Relaxed structures from a DFT study of Zn on Si's site at the 90° Shockley partial in Si (Fd-3m)

They can include metastable forms and reference structures, such as a clean host or a free molecule. Learned potentials proposed many of the starting structures, and made any amorphous part.

The defect in the dipole's cell (Si575Zn), relaxed in r2SCAN:
576
Lattice="18.8602 -18.9094 0.0129 21.0645 18.9094 -0.0214 0 0 15.3992" pbc="T T T"
Si 19.641 -16.151 0.021
Si 21.829 -15.352 0.021
Si 15.07 -12.999 0.014
Si 21.736 -12.996 0.014
Si 17.292 -12.204 0.017
Si 23.92 -12.169 0.011
Si 10.551 -9.872 0.017
Si 17.261 -9.838 0.013
Si 23.89 -9.83 0.007
Si 19.487 -9.053 0.011
Si 19.517 -6.692 0.01
Si 28.311 -5.97 0.016
Si 8.258 -5.887 0.011
Si 15.069 -5.896 0.005
Si 21.746 -5.903 0.006
Si 28.332 -3.64 0.014
Si 34.766 -3.589 0.003
Si 8.184 -3.513 0
Si 15.167 -3.529 0.004
Si 21.852 -3.543 0.007
Si 3.677 -2.759 0.022
Si 17.441 -2.754 0.004
Si 24.089 -2.757 -0.003
Si 17.743 -0.405 0.012
Si 1.084 0.396 0.035
Si 19.984 0.398 -0.006
Si 20.264 2.748 0.005
Si 34.01 2.708 0.012
Si 7.343 2.791 0.002
Si 13.747 2.897 0.015
Si 29.358 3.392 0.037
Si 22.516 3.54 0.005
Si 36.225 3.544 0
Si 15.955 3.61 0.006
Si 29.373 5.802 0.024
Si 16.015 5.947 0.008
Si 22.62 5.899 0.003
Si 31.614 6.634 0.001
Si 18.226 6.716 0.002
Si 24.866 6.671 0.007
Si 24.894 9.039 0.004
Si 11.642 9.07 -0.011
Si 18.244 9.063 0.005
Si 13.845 9.84 0.023
Si 27.129 9.821 0.014
Si 20.454 9.851 -0.001
Si 20.417 12.207 -0.001
Si 27.103 12.199 0.002
Si 16.002 12.977 -0.002
Si 22.628 12.994 -0.003
Si 22.532 15.352 -0.003
Si 18.084 16.139 0
Si 30.473 -2.818 0.099
Si 3.35 -0.4 0.084
Si 7.632 0.427 0.073
Si 13.814 12.177 0.051
Si 13.351 0.615 0.262
Zn 31.106 -0.538 0.558
Si 11.137 0.618 1.255
Si 11.719 -3.425 1.806
Si 33.313 -0.495 1.805
Si 10.581 2.87 1.759
Si 16.323 -16.142 1.943
Si 18.525 -15.345 1.946
Si 18.424 -12.988 1.94
Si 25.027 -12.958 1.923
Si 13.902 -12.256 1.94
Si 20.631 -12.199 1.937
Si 13.894 -9.863 1.931
Si 20.596 -9.843 1.933
Si 27.189 -9.814 1.905
Si 16.133 -9.062 1.94
Si 29.408 -9.084 1.926
Si 9.432 -9.047 1.942
Si 22.803 -9.046 1.933
Si 29.401 -6.76 1.929
Si 16.166 -6.685 1.941
Si 22.829 -6.696 1.932
Si 9.435 -6.641 1.93
Si 18.412 -5.907 1.936
Si 25.044 -5.917 1.924
Si 11.686 -5.826 1.869
Si 25.128 -3.566 1.928
Si 18.517 -3.542 1.939
Si 20.769 -2.752 1.928
Si 33.703 -2.804 1.947
Si 14.056 -2.7 1.907
Si 27.72 -0.472 1.885
Si 21.055 -0.401 1.911
Si 23.333 0.383 1.86
Si 37.706 0.408 1.919
Si 23.629 2.733 1.917
Si 4.079 2.76 1.935
Si 16.969 2.759 1.934
Si 32.757 3.382 1.938
Si 19.196 3.549 1.931
Si 25.926 3.477 1.912
Si 6.23 3.608 1.906
Si 12.714 3.733 1.919
Si 32.727 5.798 1.926
Si 19.297 5.905 1.927
Si 25.994 5.855 1.919
Si 12.736 6.042 1.928
Si 14.949 6.747 1.932
Si 21.523 6.697 1.926
Si 8.345 6.771 1.862
Si 28.27 9.018 1.936
Si 14.95 9.077 1.941
Si 21.554 9.057 1.926
Si 23.78 9.843 1.925
Si 17.148 9.86 1.927
Si 17.107 12.205 1.926
Si 23.754 12.208 1.924
Si 19.303 12.993 1.924
Si 25.978 13.005 1.927
Si 19.201 15.343 1.919
Si 21.39 16.144 1.919
Si 21.079 18.503 1.927
Si 31.584 -5.95 1.998
Si 31.511 -3.603 2.032
Si 4.832 -3.538 1.95
Si 27.346 -2.814 1.953
Si 7.056 -2.708 1.957
Si 14.531 -0.371 2.008
Si 4.481 0.413 2.003
Si 16.749 0.404 1.958
Si 30.438 2.584 2.013
Si 28.257 6.615 1.954
Si 6.794 -0.341 2.108
Si 29.923 0.257 2.479
Si 11.236 -0.341 3.462
Si 34.326 0.374 3.743
Si 9.471 3.684 3.695
Si 26.09 -9.069 3.838
Si 12.776 -9.034 3.847
Si 26.091 -6.741 3.849
Si 12.791 -6.633 3.825
Si 24.069 -2.764 3.847
Si 10.658 -2.649 3.754
Si 24.322 -0.414 3.811
Si 36.61 -0.408 3.816
Si 26.558 0.342 3.76
Si 1.102 0.404 3.85
Si 34.008 2.726 3.849
Si 13.688 2.786 3.825
Si 22.528 3.537 3.84
Si 36.227 3.546 3.845
Si 22.63 5.901 3.844
Si 9.452 6.01 3.763
Si 18.208 6.694 3.849
Si 24.879 6.676 3.839
Si 11.644 6.777 3.85
Si 18.234 9.046 3.847
Si 24.911 9.054 3.843
Si 20.41 12.196 3.848
Si 27.146 12.247 3.846
Si 22.618 12.984 3.846
Si 22.515 15.341 3.843
Si 18.095 16.148 3.841
Si 19.649 -16.146 3.871
Si 21.835 -15.343 3.871
Si 15.074 -13.001 3.862
Si 21.736 -12.992 3.863
Si 17.295 -12.208 3.864
Si 23.928 -12.194 3.857
Si 10.547 -9.875 3.864
Si 23.89 -9.851 3.855
Si 17.265 -9.845 3.86
Si 19.489 -9.059 3.858
Si 19.519 -6.699 3.856
Si 28.308 -6.039 3.855
Si 15.052 -5.87 3.863
Si 21.742 -5.906 3.855
Si 8.321 -5.807 3.864
Si 28.32 -3.73 3.87
Si 21.843 -3.551 3.851
Si 34.79 -3.592 3.871
Si 15.126 -3.492 3.869
Si 8.309 -3.391 3.855
Si 3.652 -2.768 3.865
Si 17.419 -2.741 3.864
Si 3.335 -0.407 3.871
Si 17.725 -0.391 3.918
Si 13.433 0.427 3.9
Si 19.998 0.397 3.866
Si 20.275 2.749 3.851
Si 26.998 2.676 3.869
Si 7.298 2.892 3.857
Si 15.904 3.559 3.854
Si 29.366 5.796 3.901
Si 15.993 5.912 3.855
Si 31.611 6.628 3.855
Si 11.638 9.098 3.856
Si 13.849 9.838 3.866
Si 20.444 9.84 3.85
Si 27.151 9.852 3.851
Si 13.827 12.168 3.887
Si 16.011 12.974 3.859
Si 30.451 -2.855 4.021
Si 29.338 3.377 3.957
Si 7.707 0.602 4.123
Si 29.883 -0.628 4.66
Si 9.91 0.608 5.124
Si 27.659 -0.624 5.566
Si 10.449 2.852 5.627
Si 11.708 -3.435 5.739
Si 33.436 -0.426 5.738
Si 37.725 0.401 5.732
Si 8.358 6.748 5.713
Si 16.31 -16.151 5.795
Si 18.516 -15.354 5.797
Si 18.417 -12.996 5.792
Si 25.025 -12.945 5.796
Si 13.943 -12.204 5.787
Si 20.625 -12.208 5.79
Si 20.587 -9.853 5.786
Si 13.915 -9.829 5.772
Si 27.195 -9.828 5.758
Si 9.428 -9.052 5.789
Si 22.794 -9.062 5.779
Si 29.4 -9.064 5.792
Si 16.15 -9.046 5.782
Si 16.179 -6.679 5.778
Si 22.812 -6.717 5.781
Si 29.397 -6.742 5.801
Si 9.432 -6.649 5.786
Si 31.6 -5.995 5.834
Si 18.423 -5.904 5.78
Si 25.022 -5.949 5.775
Si 11.679 -5.833 5.763
Si 4.816 -3.554 5.781
Si 25.075 -3.616 5.78
Si 18.529 -3.545 5.778
Si 27.282 -2.909 5.776
Si 20.778 -2.75 5.777
Si 33.705 -2.789 5.792
Si 7.026 -2.711 5.771
Si 14.016 -2.694 5.817
Si 21.07 -0.401 5.781
Si 4.322 0.406 5.822
Si 16.591 0.41 5.843
Si 23.312 0.399 5.757
Si 23.604 2.749 5.774
Si 4.082 2.771 5.784
Si 16.956 2.753 5.781
Si 19.191 3.542 5.773
Si 25.88 3.515 5.771
Si 32.864 3.515 5.797
Si 6.239 3.629 5.801
Si 12.661 3.587 5.752
Si 12.705 5.932 5.76
Si 19.295 5.902 5.773
Si 25.975 5.883 5.773
Si 32.786 5.885 5.78
Si 28.233 6.646 5.797
Si 14.915 6.706 5.778
Si 21.524 6.687 5.77
Si 14.933 9.049 5.788
Si 21.554 9.048 5.771
Si 28.26 9.038 5.78
Si 17.142 9.825 5.773
Si 23.781 9.83 5.77
Si 17.115 12.168 5.769
Si 23.749 12.196 5.768
Si 19.303 12.988 5.772
Si 25.97 12.99 5.768
Si 19.208 15.344 5.766
Si 21.399 16.145 5.769
Si 21.121 18.51 5.757
Si 31.578 -3.671 5.886
Si 6.53 -0.375 5.882
Si 14.268 -0.333 5.945
Si 30.642 2.676 5.889
Si 31.262 0.38 6.221
Si 9.814 -0.373 7.31
Si 10.406 -2.682 7.597
Si 24.43 -0.41 7.643
Si 26.738 0.334 7.553
Si 34.526 0.37 7.629
Si 9.467 3.675 7.587
Si 9.443 5.998 7.64
Si 19.649 -16.149 7.722
Si 21.835 -15.348 7.721
Si 15.074 -12.995 7.717
Si 21.742 -12.991 7.714
Si 17.295 -12.201 7.718
Si 23.926 -12.162 7.712
Si 10.548 -9.865 7.718
Si 17.262 -9.836 7.713
Si 23.899 -9.82 7.707
Si 12.784 -9.052 7.699
Si 19.487 -9.052 7.711
Si 26.106 -9.039 7.684
Si 12.813 -6.666 7.675
Si 19.516 -6.691 7.71
Si 26.126 -6.7 7.698
Si 8.257 -5.886 7.71
Si 15.068 -5.894 7.705
Si 21.743 -5.902 7.706
Si 28.339 -5.934 7.721
Si 28.383 -3.589 7.73
Si 34.809 -3.631 7.691
Si 8.183 -3.512 7.699
Si 15.166 -3.528 7.703
Si 21.844 -3.543 7.707
Si 3.678 -2.762 7.721
Si 17.439 -2.753 7.703
Si 24.077 -2.755 7.7
Si 17.743 -0.404 7.709
Si 36.736 -0.409 7.678
Si 1.102 0.398 7.737
Si 19.984 0.4 7.689
Si 27.02 2.692 7.666
Si 34.022 2.706 7.722
Si 7.342 2.789 7.701
Si 20.261 2.75 7.702
Si 13.747 2.897 7.714
Si 29.331 3.431 7.738
Si 22.512 3.541 7.701
Si 15.956 3.611 7.703
Si 36.231 3.55 7.71
Si 29.361 5.827 7.717
Si 16.015 5.948 7.704
Si 22.618 5.9 7.7
Si 31.609 6.644 7.702
Si 11.647 6.741 7.68
Si 18.227 6.715 7.7
Si 24.864 6.671 7.702
Si 24.892 9.04 7.7
Si 11.644 9.063 7.688
Si 18.246 9.062 7.702
Si 13.849 9.828 7.718
Si 20.456 9.848 7.697
Si 27.128 9.822 7.707
Si 13.826 12.161 7.748
Si 20.42 12.204 7.697
Si 27.101 12.2 7.698
Si 16.02 12.944 7.689
Si 22.63 12.991 7.696
Si 22.533 15.349 7.695
Si 18.106 16.135 7.694
Si 30.598 -2.848 7.846
Si 3.361 -0.4 7.784
Si 7.629 0.426 7.773
Si 13.353 0.614 7.961
Si 31.154 -0.611 8.381
Si 11.138 0.616 8.954
Si 33.352 -0.607 9.388
Si 11.719 -3.423 9.506
Si 10.582 2.867 9.459
Si 16.332 -16.145 9.645
Si 18.531 -15.344 9.646
Si 18.426 -12.988 9.64
Si 25.025 -12.961 9.622
Si 13.897 -12.255 9.639
Si 20.633 -12.198 9.637
Si 13.892 -9.863 9.63
Si 20.597 -9.842 9.633
Si 27.186 -9.822 9.605
Si 16.131 -9.062 9.639
Si 29.404 -9.098 9.623
Si 9.43 -9.042 9.643
Si 22.805 -9.043 9.633
Si 29.399 -6.779 9.629
Si 16.164 -6.685 9.64
Si 22.83 -6.693 9.63
Si 9.434 -6.637 9.631
Si 18.41 -5.907 9.636
Si 25.045 -5.912 9.622
Si 11.686 -5.823 9.569
Si 25.133 -3.56 9.623
Si 18.512 -3.542 9.639
Si 33.748 -2.9 9.634
Si 20.761 -2.751 9.628
Si 14.057 -2.698 9.608
Si 21.041 -0.399 9.615
Si 27.595 -0.433 9.575
Si 23.309 0.391 9.569
Si 37.732 0.406 9.619
Si 23.619 2.74 9.616
Si 4.079 2.758 9.636
Si 16.97 2.761 9.634
Si 32.734 3.383 9.633
Si 19.197 3.549 9.632
Si 25.912 3.489 9.614
Si 6.23 3.606 9.606
Si 12.715 3.731 9.619
Si 32.721 5.799 9.622
Si 19.297 5.906 9.628
Si 25.987 5.865 9.62
Si 12.737 6.038 9.628
Si 14.951 6.743 9.632
Si 21.524 6.696 9.627
Si 8.343 6.765 9.561
Si 28.265 9.03 9.633
Si 14.953 9.071 9.641
Si 21.554 9.056 9.627
Si 23.781 9.84 9.626
Si 17.153 9.851 9.628
Si 17.115 12.194 9.629
Si 23.753 12.206 9.625
Si 19.308 12.988 9.624
Si 25.978 13.002 9.627
Si 19.208 15.338 9.621
Si 21.395 16.14 9.619
Si 21.096 18.501 9.627
Si 31.591 -6.014 9.71
Si 4.83 -3.54 9.651
Si 27.348 -2.789 9.651
Si 7.055 -2.71 9.658
Si 14.534 -0.37 9.708
Si 4.481 0.411 9.708
Si 16.753 0.405 9.66
Si 30.381 2.646 9.72
Si 28.247 6.634 9.652
Si 31.574 -3.691 9.774
Si 6.793 -0.342 9.81
Si 29.787 0.341 9.99
Si 11.237 -0.341 11.162
Si 34.295 0.342 11.381
Si 9.471 3.682 11.394
Si 26.087 -9.072 11.536
Si 12.775 -9.032 11.547
Si 26.089 -6.744 11.545
Si 12.791 -6.631 11.525
Si 28.303 -6.04 11.547
Si 21.841 -3.55 11.547
Si 24.065 -2.76 11.54
Si 10.658 -2.648 11.454
Si 24.299 -0.406 11.523
Si 36.59 -0.415 11.483
Si 26.519 0.362 11.48
Si 33.994 2.702 11.528
Si 13.688 2.786 11.527
Si 22.529 3.538 11.547
Si 36.215 3.533 11.537
Si 22.63 5.902 11.548
Si 9.452 6.006 11.462
Si 24.879 6.677 11.546
Si 11.644 6.773 11.549
Si 24.91 9.054 11.547
Si 27.146 12.246 11.548
Si 22.617 12.983 11.549
Si 22.513 15.34 11.547
Si 18.101 16.144 11.543
Si 19.65 -16.148 11.572
Si 21.835 -15.345 11.571
Si 15.068 -13.01 11.559
Si 21.735 -12.994 11.563
Si 17.29 -12.213 11.562
Si 23.927 -12.196 11.556
Si 10.548 -9.873 11.563
Si 23.889 -9.853 11.553
Si 17.262 -9.848 11.559
Si 19.486 -9.061 11.557
Si 19.517 -6.701 11.555
Si 15.053 -5.869 11.564
Si 21.74 -5.905 11.552
Si 8.321 -5.807 11.565
Si 28.326 -3.733 11.554
Si 34.805 -3.61 11.591
Si 15.126 -3.491 11.569
Si 8.309 -3.391 11.556
Si 3.651 -2.77 11.568
Si 17.419 -2.74 11.566
Si 3.331 -0.409 11.578
Si 17.727 -0.39 11.623
Si 1.097 0.401 11.559
Si 13.434 0.428 11.6
Si 20 0.398 11.577
Si 20.276 2.75 11.555
Si 26.988 2.695 11.57
Si 7.298 2.89 11.557
Si 15.904 3.559 11.556
Si 29.353 5.828 11.603
Si 15.993 5.912 11.558
Si 31.608 6.633 11.554
Si 18.208 6.695 11.553
Si 18.233 9.047 11.554
Si 11.638 9.092 11.554
Si 13.855 9.82 11.574
Si 20.444 9.839 11.553
Si 27.151 9.853 11.556
Si 13.836 12.144 11.604
Si 20.408 12.195 11.552
Si 16.015 12.959 11.563
Si 30.461 -2.871 11.698
Si 29.317 3.437 11.658
Si 7.707 0.6 11.825
Si 29.92 -0.611 12.171
Si 9.911 0.608 12.825
Si 27.72 -0.624 13.216
Si 10.449 2.852 13.328
Si 11.709 -3.435 13.439
Si 33.422 -0.418 13.391
Si 37.676 0.391 13.427
Si 8.358 6.747 13.411
Si 16.301 -16.156 13.488
Si 18.509 -15.36 13.493
Si 18.412 -13 13.49
Si 25.024 -12.946 13.495
Si 13.94 -12.21 13.482
Si 20.621 -12.211 13.489
Si 20.584 -9.855 13.485
Si 13.914 -9.833 13.47
Si 27.193 -9.829 13.456
Si 9.43 -9.053 13.49
Si 22.792 -9.063 13.477
Si 29.399 -9.065 13.488
Si 16.149 -9.049 13.481
Si 9.433 -6.65 13.486
Si 16.179 -6.681 13.477
Si 22.81 -6.717 13.478
Si 29.393 -6.742 13.494
Si 31.595 -5.988 13.533
Si 18.423 -5.905 13.48
Si 25.019 -5.948 13.469
Si 11.679 -5.833 13.463
Si 4.816 -3.555 13.483
Si 25.077 -3.611 13.466
Si 18.531 -3.545 13.478
Si 27.283 -2.903 13.455
Si 20.781 -2.751 13.478
Si 33.673 -2.782 13.481
Si 7.026 -2.711 13.472
Si 14.016 -2.694 13.518
Si 21.078 -0.402 13.494
Si 4.321 0.406 13.525
Si 16.591 0.41 13.545
Si 23.324 0.396 13.481
Si 23.61 2.747 13.482
Si 30.625 2.673 13.543
Si 4.081 2.77 13.484
Si 16.957 2.753 13.483
Si 19.192 3.542 13.476
Si 25.887 3.514 13.484
Si 32.853 3.498 13.481
Si 6.238 3.628 13.5
Si 12.661 3.587 13.453
Si 12.704 5.933 13.461
Si 19.296 5.902 13.476
Si 25.978 5.882 13.481
Si 32.783 5.874 13.473
Si 28.235 6.65 13.512
Si 14.916 6.703 13.483
Si 21.525 6.688 13.474
Si 14.933 9.044 13.498
Si 21.554 9.049 13.474
Si 28.26 9.039 13.489
Si 17.139 9.831 13.481
Si 23.781 9.83 13.473
Si 17.107 12.176 13.483
Si 23.749 12.196 13.47
Si 19.298 12.992 13.476
Si 25.971 12.989 13.471
Si 19.201 15.348 13.475
Si 21.394 16.145 13.474
Si 21.089 18.507 13.459
Si 31.537 -3.661 13.599
Si 6.529 -0.376 13.585
Si 14.268 -0.332 13.646
Si 31.251 0.379 13.77
Si 9.816 -0.373 15.01
Si 10.407 -2.682 15.297
Si 24.489 -0.419 15.348
Si 26.835 0.308 15.252
Si 34.448 0.366 15.341
Si 9.467 3.677 15.286
Si 9.443 6.001 15.34
Si 12.785 -9.055 15.397
Si 26.095 -9.054 15.382
Si 12.813 -6.668 15.374
Si 26.104 -6.721 15.394
Si 36.681 -0.414 15.389
Si 27.044 2.673 15.37
Si 11.646 6.746 15.381
